Simulation summary

Q: What does r2SCAN give for a neutral In vacancy in Zr8In2C3N3 [P-3m1] (48-atom cell)?
A: The mean outward relaxation of the nearest neighbours around the defect is -0.010 Å and the maximum displacement of a host atom from its unrelaxed position is 0.062 Å.

Task: estimate the r2SCAN result for a neutral tellurium-on-antimony antisite defect (site 4 of 4) in Sb$_4$SeTe$_5$ [Imm2, orthorhombic] (30-atom cell).
Answer: mean outward relaxation of the nearest neighbours around the defect 0.139 Å and maximum displacement of a host atom from its unrelaxed position 0.420 Å

Q: What does r2SCAN give for a neutral vacancy on the strontium sublattice in MgS$_3$Sr$_2$ [P$\bar{3}$m1, trigonal] (24-atom cell)?
A: The mean outward relaxation of the nearest neighbours around the defect is 0.086 Å and the maximum displacement of a host atom from its unrelaxed position is 0.112 Å.

Task: estimate the HSE06 result for a neutral gallium-on-indium antisite defect (site 1 of 2) in GaIn$_4$N$_6$Sc [P3, trigonal] (36-atom cell).
Answer: mean outward relaxation of the nearest neighbours around the defect -0.155 Å and maximum displacement of a host atom from its unrelaxed position 0.167 Å

Task: estimate the r2SCAN result for a neutral vacancy on the nitrogen sublattice (site 2 of 3) in CHf$_3$N$_2$ [P4/mmm, tetragonal] (48-atom cell).
Answer: mean outward relaxation of the nearest neighbours around the defect 0.007 Å and maximum displacement of a host atom from its unrelaxed position 0.022 Å

Q: What does r2SCAN give for a neutral Ag vacancy in Sc4Au2AgGa [R-3m] (32-atom cell)?
A: The mean outward relaxation of the nearest neighbours around the defect is -0.057 Å and the maximum displacement of a host atom from its unrelaxed position is 0.060 Å.

Q: What does PBEsol give for a neutral Si vacancy (next to 1 Ge, 1 Si and 2 Sn) in Si2GeSn [Imm2] (32-atom cell)?
A: The mean outward relaxation of the nearest neighbours around the defect is -0.298 Å and the maximum displacement of a host atom from its unrelaxed position is 0.478 Å.

Q: What does r2SCAN give for a neutral vacancy on the silver sublattice (site 5 of 7) in Ag$_7$Al$_3$ [P1, triclinic] (30-atom cell)?
A: The mean outward relaxation of the nearest neighbours around the defect is -0.053 Å and the maximum displacement of a host atom from its unrelaxed position is 0.192 Å.

Task: estimate the r2SCAN result for a neutral vacancy on the selenium sublattice in Cd$_2$S$_2$SeZn [P3m1, trigonal] (24-atom cell).
Answer: mean outward relaxation of the nearest neighbours around the defect -0.303 Å and maximum displacement of a host atom from its unrelaxed position 0.554 Å

Q: What does r2SCAN give for a neutral vacancy on the silicon sublattice in Ni$_9$Sb$_2$Si [P4/mmm, tetragonal] (48-atom cell)?
A: The mean outward relaxation of the nearest neighbours around the defect is 0.007 Å and the maximum displacement of a host atom from its unrelaxed position is 0.098 Å.

Task: estimate the r2SCAN result for a neutral titanium vacancy in tetragonal Cs2TiBr5I [I4mm] (supercell size: 36 atoms).
Answer: mean outward relaxation of the nearest neighbours around the defect -0.175 Å and maximum displacement of a host atom from its unrelaxed position 2.284 Å

Q: What does r2SCAN give for a neutral zinc-on-gallium antisite defect in AlGaSe$_3$TeZn [P1, triclinic] (35-atom cell)?
A: The mean outward relaxation of the nearest neighbours around the defect is 0.017 Å and the maximum displacement of a host atom from its unrelaxed position is 0.104 Å.

Q: What does r2SCAN give for a neutral vacancy on the tin sublattice in CuS$_3$ScSn [Cmc2$_1$, orthorhombic] (36-atom cell)?
A: The mean outward relaxation of the nearest neighbours around the defect is 0.058 Å and the maximum displacement of a host atom from its unrelaxed position is 1.558 Å.

Task: estimate the r2SCAN result for a neutral germanium-on-nickel antisite defect in Ge$_3$NiY$_2$ [P6/mmm, hexagonal] (24-atom cell).
Answer: mean outward relaxation of the nearest neighbours around the defect 0.172 Å and maximum displacement of a host atom from its unrelaxed position 0.172 Å

Task: estimate the r2SCAN result for a neutral gallium-on-scandium antisite defect in GaOSc$_3$ [Pm$\bar{3}$m, cubic] (40-atom cell).
Answer: mean outward relaxation of the nearest neighbours around the defect 0.116 Å and maximum displacement of a host atom from its unrelaxed position 0.132 Å

Task: estimate the PBEsol result for a neutral In vacancy (site 2 of 3) in ScIn3S6 [P21/m] (40-atom cell).
Answer: mean outward relaxation of the nearest neighbours around the defect 0.065 Å and maximum displacement of a host atom from its unrelaxed position 0.510 Å